Relaxed structures from a DFT study of the aqueous oxidation of the Ge-H bond of GeH2(GeH3)-H (a cluster model of germanium) by peracetic acid with HF; 3 further explicit waters, its parts already together, one-step oxidation

They can include metastable forms and fragments. Learned potentials proposed many of the starting structures.

The reactants' complex (2 C, 1 F, 2 Ge, 17 H and 6 O atoms, singlet), relaxed in B3LYP-D4 in a continuum of water:
28
pbc="F F F"
Ge 2.706 1.532 0.525
Ge 1.078 3.022 -0.499
H 0.936 2.741 -2.007
O 0.031 -1.887 0.489
O 0.598 -1.787 -0.816
C 0.169 -0.715 -1.522
C 0.926 -0.601 -2.808
O -0.698 0.043 -1.141
F -3.789 -1.082 1.364
O -2.298 -2.975 0.115
O -0.013 -0.098 2.705
O -2.115 0.601 1.155
H 4.132 1.898 0.062
H 2.655 1.669 2.062
H 2.446 0.059 0.167
H -0.304 2.877 0.165
H 1.538 4.486 -0.328
H -0.867 -2.343 0.333
H 1.664 0.208 -2.682
H 0.23 -0.313 -3.608
H 1.449 -1.53 -3.062
H -2.93 -2.383 0.583
H -1.641 0.399 0.315
H -2.39 -3.841 0.542
H 0.692 0.564 2.788
H 0.267 -0.673 1.965
H -3.057 -0.327 1.292
H -1.415 0.455 1.845

The products' complex (2 C, 1 F, 2 Ge, 17 H and 6 O atoms, singlet), relaxed in B3LYP-D4 in a continuum of water:
28
pbc="F F F"
Ge -0.728 0.301 -2.367
Ge -1.907 1.267 -0.472
H 0.613 0.48 2.412
O 0.507 1.19 3.085
O 0.986 -0.665 1.075
C 1.862 -0.551 0.209
C 2.482 -1.732 -0.475
O 2.341 0.61 -0.168
F -1.067 2.969 -0.434
O -1.082 -2.492 0.783
O 1.272 2.701 0.905
O -3.015 -0.91 -0.301
H -0.084 -1.038 -1.975
H -1.742 0.053 -3.501
H 0.359 1.273 -2.863
H -3.339 1.772 -0.69
H -1.564 0.884 0.968
H 1.89 1.412 0.292
H 1.842 -2.616 -0.369
H 3.452 -1.934 0.009
H 2.673 -1.513 -1.534
H -0.447 1.234 3.252
H -0.294 -1.912 0.897
H -0.785 -3.198 0.189
H 0.446 2.885 0.402
H 0.96 2.353 1.774
H -2.333 -1.543 0.048
H -3.299 -1.278 -1.152
